Simulation summary

- Ba₂RuFeO₆ (#225), Ir substitutional on Fe, 1 in 4: PBEsol (remark: not the ground state; doubtful) substitution energy E_sub 1.73 eV
- Y4CuSeS2 (P2/m), Te substituting for Se, 1 in 4: r2SCAN substitution energy E_sub 1.38 eV
- SnSi₅ (#36), Ga substitutional on Si (site 2 of 5), 1 in 30: SevenNet-l3i5 (machine-learned potential) substitution energy E_sub -0.12 eV
- scheelite-type BaMoO4 (I41/a), Lu substituting for Mo, 1 in 4: optB88-vdW (remark: doubtful: it includes the strain energy of another functional's geometry) substitution energy E_sub 4.97 eV
- mcbirneyite (Cu₃V₂O₈), Au substitutional on Cu (4-fold site), 1 in 6: HSE06 (remark: doubtful: it includes the strain energy of another functional's geometry) substitution energy E_sub 2.63 eV
- CuHg₂GaTe₄ (#82), Zn substitutional on Cu, 1 in 5: LDA (remark: doubtful) substitution energy E_sub -0.17 eV
- α-As2Te3 (C2/m), Re substituting for Te (site 1 of 3), 1 in 18: PET-OMat-S (machine-learned potential) (remark: doubtful: it includes the strain energy of another functional's geometry) substitution energy E_sub 2.64 eV
- V₃S₅ (#2), W substitutional on vanadium (site 2 of 4), 1 in 12: PET-OMat-S (machine-learned potential) substitution energy E_sub 0.97 eV
- MgAg2GeS4 (I-4), Ga substituting for Ge, 1 in 5: HSE06 (remark: doubtful: it includes the strain energy of another functional's geometry) substitution energy E_sub 0.48 eV
- TeO2 (C2/c), Fe substituting for Te, 1 in 8: r²SCAN+rVV10 (remark: doubtful) substitution energy E_sub 0.57 eV
- Zr₅Pb₃Sn (#193), Al substitutional on Sn, 1 in 4: r2SCAN substitution energy E_sub -0.01 eV
- PbSnSTe (#1), Bi substitutional on Te (next to 2 Pb and 4 Sn), 1 in 8: LDA (remark: doubtful: it includes the strain energy of another functional's geometry) substitution energy E_sub 1.20 eV
- rocksalt ZrC (#225), Nb substitutional on Zr, 1 in 16: PBEsol substitution energy E_sub 0.42 eV
- La₂Cu₃MnGe₄ (#21), In substitutional on Ge (site 1 of 3), 1 in 12: HSE06 (remark: doubtful: it includes the strain energy of another functional's geometry) substitution energy E_sub 0.34 eV
- Si₇GeSn₆ (#44), Mg substitutional on Sn (site 6 of 6), 1 in 12: HSE06 (remark: doubtful: it includes the strain energy of another functional's geometry) substitution energy E_sub 1.66 eV
- La₂CoCuC (#123), Pt substitutional on Cu, 1 in 6: WC (remark: doubtful: it includes the strain energy of another functional's geometry) substitution energy E_sub -1.84 eV